Computed values

MoCl5 adsorbed on a full inhibitor layer of octylphosphonic acid (bound by OctPO3H2 → PC8H18O3* + ½ H2; 5.9 per nm²), less one molecule per cell, on clean Mo(110) (1.54 nm² surface unit cell, gas-phase pressure of 10 Pa) was studied in transition-state theory on r2SCAN+rVV10 (remark: not checked against measurements; each molecule is taken to wait as the bound ion; the adsorbed precursor is ionized, so this holds only at about one per cell; the reference layer relaxed to a lower form; with estimated vibrations), where its log10 of the equilibrium fractional coverage by the intact molecule, ignoring reactions (400 °C) equals -1.8. Within transition-state theory on optB88-vdW//r2SCAN+rVV10, bis(ethylcyclopentadienyl)ruthenium adsorbed on a full inhibitor layer of butyl(dimethylamino)dimethylsilane (bound by SiMe2(nBu)(NMe2) → SiC8H20N* + ½ H2; 1.9 per nm²), less one molecule per cell, on bare Ru(0001) (1.57 nm² cell, gas at 10 Pa) (remark: not checked against measurements; the inhibitors move aside, over an unknown barrier; with estimated vibrations) is found to have a log10 of the equilibrium fractional coverage by the intact molecule, ignoring reactions (250 °C) of -1.8. Within transition-state theory on optB88-vdW//r2SCAN+rVV10, H2 adsorbed on a full inhibitor layer of N,N-dimethylaniline (bound by PhNMe2 → C8H10N* + ½ H2; 2.2 per nm²) on clean TiN(100) (1.78 nm² surface unit cell, gas-phase pressure of 10 Pa) (remark: r2SCAN+rVV10 missed its lab check on layers' densities and losses) is found to have a log10 of the equilibrium fractional coverage by the intact molecule, ignoring reactions (250 °C) of -7.3. HfCl4 adsorbed on a full inhibitor layer of pinacolborane (bound by HBpin + H* → BC6H12O2* + H2; 3.3 per nm²), less one molecule per cell, on amorphous HfO2 with 6.7 OH per 100 Å² of surface (1.19 nm² surface unit cell, gas-phase pressure of 10 Pa) was studied in transition-state theory on HSE06-D3(BJ)//r2SCAN+rVV10 (remark: not checked against measurements; it binds more strongly between the inhibitors; one patch of a glass that a learned potential made; with estimated vibrations), where its log10 of the equilibrium fractional coverage by the intact molecule, ignoring reactions (250 °C) equals -6.2. Within transition-state theory on rev-vdW-DF2//r2SCAN+rVV10, tricarbonyl(2,3-dimethylbutadiene)ruthenium adsorbed on amorphous Si3N4 with 4.3 F and 4.3 NH per nm² (1.16 nm² cell, gas at 10 Pa) (remark: not checked against measurements; one patch of a glass that a learned potential made; the slab has a lower form) is found to have a log10 of the equilibrium fractional coverage by the intact molecule, ignoring reactions (250 °C) of -8.2. MoF6 adsorbed on a full inhibitor layer of butanethiol (bound by BuSH → C4H9S* + ½ H2; 6.1 per nm²), less one molecule per cell, on clean W(110) (1.48 nm² surface unit cell, gas-phase pressure of 10 Pa) was studied in transition-state theory on rev-vdW-DF2//r2SCAN+rVV10 (remark: not checked against measurements; the inhibitors move aside, over an unknown barrier; the reference layer relaxed to a lower form; with estimated vibrations), where its log10 of the equilibrium fractional coverage by the intact molecule, ignoring reactions (400 °C) equals 0.0. Within transition-state theory on r2SCAN+rVV10, Si(NCO)4 adsorbed on clean Cu(111) (0.88 nm² surface unit cell, gas-phase pressure of 10 Pa) is found to have a log10 of the equilibrium fractional coverage by the intact molecule, ignoring reactions (250 °C) of -6.4. HfCl4 adsorbed on a full inhibitor layer of (dimethylamino)trimethylsilane (bound by SiMe3(NMe2) + H* → SiC3H9* + C2H7N; 2.5 per nm²) on SiO2(101) (α-cristobalite, 4.9 single SiOH/nm²) (1.63 nm² surface unit cell, gas-phase pressure of 10 Pa) was studied in transition-state theory on HSE06-D3(BJ)//r2SCAN+rVV10 (remark: not checked against measurements; with estimated vibrations), where its log10 of the equilibrium fractional coverage by the intact molecule, ignoring reactions (250 °C) equals -8.7. H2 adsorbed on amorphous WO3 with 4.1 OH per nm² (a model of tungsten's native oxide), carrying the product of O-H* + Mo(cht)(CO)3 → O-Mo(CO)3(cht·H)* (1.46 nm² surface unit cell, gas-phase pressure of 10 Pa) was studied in transition-state theory on r2SCAN+rVV10 (remark: not checked against measurements; one patch of a glass that a learned potential made; the precursor's own reaction is doubtful), where its log10 of the equilibrium fractional coverage by the intact molecule, ignoring reactions (250 °C) equals -7.1. GaCl3 adsorbed on a full inhibitor layer of aniline (bound by aniline + OH* → C6H6N* + H2O; 4.5 per nm²), less one molecule per cell, on amorphous Al2O3 with 7.2 OH per nm² (1.11 nm² cell, gas at 10 Pa) was studied in transition-state theory on ωB97M-V//r2SCAN+rVV10 (remark: not checked against measurements; it binds more strongly between the inhibitors; one patch of a glass that a learned potential made; rates may be too high at low temperature; the slab has a lower form; with estimated vibrations), where its log10 of the equilibrium fractional coverage by the intact molecule, ignoring reactions (250 °C) equals -1.9. MoOCl4 adsorbed on Si(100)-2×1 fully covered by H–Si–Si–OH dimers with the same orientation along the row (1.18 nm² surface unit cell, gas-phase pressure of 10 Pa) was studied in transition-state theory on r2SCAN+rVV10 (remark: not checked against measurements; an electron probably moves on adsorption), where its log10 of the equilibrium fractional coverage by the intact molecule, ignoring reactions (250 °C) equals -1.3. Dicarbonyl(cyclopentadienyl)cobalt adsorbed on a full inhibitor layer of (dimethylamino)trimethylsilane (bound by SiMe3(NMe2) → SiC5H14N* + ½ H2; 2.0 per nm²) on bare Co(0001) (1.47 nm² cell, gas at 10 Pa) was studied in transition-state theory on optB88-vdW//r2SCAN+rVV10 (remark: not checked against measurements; with estimated vibrations), where its log10 of the equilibrium fractional coverage by the intact molecule, ignoring reactions (250 °C) equals 0.0. H2 adsorbed on amorphous TiO2 substrate (OH density 4.1/nm²) after the tetrakis(dimethylamino)molybdenum precursor chemisorbs on O-H* and loses one ligand as dimethylamine to leave O-Mo(NMe2)3* (1.46 nm² surface unit cell, gas-phase pressure of 10 Pa) was studied in transition-state theory on r2SCAN+rVV10 (remark: not checked against measurements; one patch of a glass that a learned potential made; the precursor's own reaction is doubtful), where its log10 of the equilibrium fractional coverage by the intact molecule, ignoring reactions (250 °C) equals -7.6.